First-principles data

formula	system	theory	remark	result
the reaction cyclo[C(O)CHCHCHCHCHCHCH]* → cyclo[C(O)CCHCHCHCHCHCH]* + H* on Cu(111)	-	r2SCAN+rVV10//rev-vdW-DF2	not checked against measurements	ΔEr (each adsorbed species calculated separately) 0.82 eV
a-Si3N4 with an areal density of 4.3 per nm² for NH2 and 4.3 per nm² for NH	reaction N-H* + TaCl5 → N-TaCl4* + HCl, surface cell area 1.16 nm²	r2SCAN+rVV10	not checked against measurements; its edge-sharing tetrahedra may be unusually reactive; one patch of a glass that a learned potential made; the adsorbed by-product has given its proton to another atom; the slab has a lower form	E(adsorbed products) − E(separated reactants) -1.47 eV; desorption energy E_des of the gas-phase product 0.77 eV
CH3C(CH3)O* → CH3C(CH2)O* + H* on Mo(110)	-	optB88-vdW//rev-vdW-DF2	not checked against measurements	ΔEr (each adsorbed species calculated separately) -0.57 eV
methylated amorphous SiO2 (a model of SiOCH), with 2.8 Si-CH3 and 1.4 OH per nm²	reaction C-H* + RuO4 → C-(RuO4·H)*, 1.45 nm² cell	HSE06-D3(BJ)//r2SCAN+rVV10	not checked against measurements; one patch of a glass that a learned potential made; the slab may have a lower form	reaction energy from the separated reactants to the adsorbed products, with the surface annealed -2.16 eV
the reaction SiIOH* → SiOH* + I* on Ru/Si-terminated CsCl-type RuSi(110)	-	rev-vdW-DF2	not checked against measurements	ΔEr (each adsorbed species calculated separately) -0.43 eV
elementary step AlH3Cl* + * → AlH3* + Cl* on Al3Ta(110) with Al termination	-	RPBE//rev-vdW-DF2	this method puts whole depositions too far uphill	ΔEr (each adsorbed species calculated separately) -0.10 eV
reaction Ti(CH3CH(CH3)O)2(NH)* + H* → Ti(CH3CH(CH3)O)(NH)* + CH3CH(CH3)OH* on N/Ti-terminated TiN(100)	-	r2SCAN+rVV10//rev-vdW-DF2	this method puts whole depositions too far uphill	ΔEr (each adsorbed species calculated separately) 1.59 eV
the reaction AlH2(Me-amd)* → AlH2* + Me-amd* on Al/Ir-terminated IrAl(110)	Me-amd: N,N'-dimethylacetamidinate	optB88-vdW//rev-vdW-DF2	this method puts whole depositions too far uphill; a bond is so stretched that an adsorbate may be little more than its pieces	ΔEr (each adsorbed species calculated separately) 0.96 eV